Computed values

DFT (PBEsol) gives tetragonal Sc6Co5 [I4/mmm] a ρ of 5.48 g/cm³, an energy relative to competing phases of 10 meV/atom and a D(E_F) of 0.53 per eV per atom. r2SCAN meta-GGA predicts that triclinic Nb48Si15P [P1] has a B_0 of 190 GPa. r2SCAN meta-GGA predicts that a (101)-oriented surface of triclinic Sr5Mo2N7 [P-1] has a specific surface energy of 0.84 J m-2. r2SCAN meta-GGA predicts that BaMg3Pb9 [C2/m] has a modulus of rigidity (G) of 10 GPa and a Young's modulus of 27 GPa. r2SCAN meta-GGA gives tetragonal Al2MoO6 [P42/mnm] a modulus of rigidity (G) of 136 GPa and a Young's modulus of 341 GPa. r2SCAN+U gives MgVO3 [Cmcm] a modulus of rigidity (G) of 37 GPa and a Young's modulus of 100 GPa. r2SCAN meta-GGA gives cubic V9Fe3Ga4 [P-43m] a largest atomic magnetic moment of 1.92 Bohr magnetons, a J_s of 0.49 T and an unsigned degree of spin polarisation at E_F of 21 %. r2SCAN meta-GGA gives the (012) surface of AgInTeSe [I212121] (remark: on (012), C next to In, H to In and Se) a r²SCAN barrier height ΔE‡ for dissociating adsorbed CH4 of 2.00 eV, a r2SCAN CH4(g) dissociative chemisorption barrier of 1.912 eV and a r2SCAN TS energy for CH4 dissociation relative to the gas-phase molecule and clean surface of 1.91 eV. r2SCAN meta-GGA predicts that the neutral oxygen vacancy (V_O) in monoclinic RuTaO4 [C2/m] has a change in total cell magnetization due to one vacancy of 0.89 Bohr magnetons. r2SCAN meta-GGA gives the (10-14) surface of HfAl8C7 [R-3m] a r2SCAN-calculated energy of nondissociative adsorption of H2 of -0.10 eV. HSE06 hybrid DFT gives hexagonal Mg2V3O8 [P63mc] (remark: the magnetic order is undecided) a net magnetic moment μ of 0.23 μB per atom. HSE06 hybrid DFT gives monoclinic PdZr7Ge8O32 [C2] a computed band gap of 2.43 eV. r2SCAN meta-GGA predicts that orthorhombic LuPdGa [Pnma] has a volume per atom of 18.6 Å^3/atom. r2SCAN meta-GGA predicts that the (100) surface of Ag2GaAlS4 [I-4] has a specific surface energy of 0.80 J m-2. harmonic phonons (r2SCAN+U, with PBEsol+U's Born charges) gives orthorhombic WMoO4 [Cmmm] a minimum Γ-point optical phonon frequency using r2SCAN with a Hubbard U correction (imaginary modes negative) of 84 cm-1, an ω_max(Γ) (r2SCAN+U, no LO-TO splitting) of 772 cm-1, a r2SCAN+U frequency of the lowest cell-doubling zone-boundary phonon (imaginary modes listed as negative) of 46 cm-1, a lowest phonon frequency ω_min in r2SCAN+U (negative if imaginary, otherwise set to 0) of 0 cm-1, a maximum phonon frequency ω_max calculated with r²SCAN+U of 783 cm-1 and an average phonon frequency (r2SCAN+U) of 383 cm-1. DD-r2SCANH predicts that orthorhombic Mg7SiN6 [Ibam] has a computed band gap of 3.56 eV. r2SCAN meta-GGA gives hydrogen at an interstitial site (H_i) in calcio-olivine (C2S) an E_bind (single H interstitial) of -2.29 eV, a relaxation volume Ω_rel of an interstitial hydrogen atom of 1.7 Å3 and a M_tot(host cell + one H atom) − M_tot(host cell) of 1 Bohr magnetons. r2SCAN meta-GGA gives cubic Sc6Rh7Ga16 [Fm-3m] a volume per atom of 16.1 Å^3/atom. r2SCAN meta-GGA gives Ca in dilute solid solution in orthorhombic TaNb2W2 [Cmcm] a calcium heat of solution of 3.22 eV, an enthalpy of solution of Ca at saturation of 3.22 eV and a misfit volume of Ca of 7.8 Å3. r2SCAN meta-GGA gives a (0001)-oriented surface of hexagonal CaZnPb [P63mc] a specific surface energy of 0.76 J m-2. r2SCAN+U predicts that CsCu(SO4)2 [C2/m] has an E_form of -1.49 eV per atom. HSE06 hybrid DFT gives rhombohedral AlVO3 [R-3] a volume per atom of 9.3 Å^3/atom. r2SCAN+rVV10 predicts that a neutral Te vacancy in Cu3TaTe4 [P-43m] (Te-rich) has an E_f of 3.92 eV. r2SCAN meta-GGA gives trigonal Sr3Al3Ge2SbO14 [P321] a volume per atom of 13.1 Å^3/atom.